Computed values

(101)-oriented alpha-cristobalite SiO$_2$ with 4.9 Q3 Si-OH surface sites per nm², band of the torsion of OH bonded to Si (mixed with the C-O stretch of O bonded to Al and C; Al-O stretch of O bonded to Al and C; the higher in wavenumber of 2 such; one mode per cell) at the reacting site after the step O-SiMe3* + AlMe2(OiPr) → O-AlMe(OiPr)* + SiMe4 (earlier: SiMe3(NMe2) binds at O-H and loses NMe2 as HNMe2), computational cell 1.6 nm² in area | r²SCAN+rVV10 (remark: such values missed their lab check in r2SCAN+rVV10; the product may have lower forms) | harmonic frequency: 1044 cm^-1